r2SCAN meta-GGA gives a neutral Al-on-Ti antisite in TiAl3N4 (I4/mmm) (40-atom cell) a DOS within ~0.4 eV of E_F of 0.232 states/eV per atom.
r2SCAN meta-GGA predicts that Pd at the Pt position in rhombohedral Ca2Pt3Sn (No. 166) (substitution level 1/12) has a DOS within ~0.4 eV of E_F of 0.418 states/eV per atom.
r2SCAN meta-GGA predicts that Cd at the Mg position (12-fold site) in monoclinic Mg2ScCu (No. 12) (substitution level 1/16) has a DOS within ~0.4 eV of E_F of 0.631 states/eV per atom.
r2SCAN meta-GGA gives W at the Bi position in tetragonal Cu2InBi2Se2O4 (No. 139) (substitution level 1/8) a DOS within ~0.4 eV of E_F of 0.166 states/eV per atom.
HISS gives Sc6Cd5Si (Cmmm) a DOS within ~0.4 eV of E_F of 0.486 states/eV per atom.
r2SCAN meta-GGA predicts that neutral H at an interstitial site in tetragonal BaMnPF (No. 129) (32-site supercell) has a DOS within ~0.4 eV of E_F of 0.254 states/eV per atom, a DOS spin polarization near E_F of -40.51 %, a total magnetic moment per cell of 37.85 Bohr magnetons and a largest local magnetic moment (spin contribution) of 4.305 Bohr magnetons.
HSEsol predicts that neutral Ti on the Ta site (next to 5 Si, 6 Ta and 4 Ti) in orthorhombic Ti5Ta5Si6 (No. 38) (32-site supercell) has a DOS within ~0.4 eV of E_F of 0.532 states/eV per atom.
GGA-PBEsol gives a neutral vacant Au site (next to 2 Ag and 6 In) in orthorhombic Au2AgIn2 (No. 59) (30-site supercell) a DOS within ~0.4 eV of E_F of 0.344 states/eV per atom.
HSE06 hybrid DFT predicts that Al substituting for Ga in Ti2GaN (P63/mmc) (1 in 8) has a DOS within ~0.4 eV of E_F of 0.311 states/eV per atom.
PBEsol+U+SOC predicts that tetragonal UOS (No. 129) (remark: doubtful) has a DOS within ~0.4 eV of E_F of 0.026 states/eV per atom.
r2SCAN meta-GGA gives a neutral Zr-on-Ga antisite in Zr3GaC2 (P63/mmc) (36-atom cell) a DOS within ~0.4 eV of E_F of 0.288 states/eV per atom.
HSE06 hybrid DFT predicts that a neutral Au-on-Y antisite (4-fold site) in Y5Rh2Au (Fmmm) (32-atom cell) has a DOS within ~0.4 eV of E_F of 0.655 states/eV per atom.